Within r2SCAN on a learned potential's paths, N diffusion via vacancies in V₃AsN (space group Cmcm, No. 63) (path: the easiest that leads in all three directions) is found to have an energy barrier for 3D migration of 4.99 eV.

Sr diffusion via vacancies in Sr₅P₈ (space group C2/m, No. 12) (ion charge: 2, path: the easiest that leads in all three directions) was studied in r2SCAN+rVV10 on a learned potential's paths, where its energy barrier for 3D migration equals 2.03 eV.

Within r2SCAN+rVV10 on a learned potential's paths, Te migration by the vacancy mechanism in SnTe (space group Pnma) (charge: -2, path: the easiest that leads in all three directions) is found to have an energy barrier for 3D migration of 1.03 eV.

Rb migration by the vacancy mechanism in RbThSe2F (space group P21/m) (charge: 1, path: the easiest that leads in all three directions) was studied in r2SCAN+rVV10 on a learned potential's paths, where its energy barrier for 3D migration equals 1.41 eV.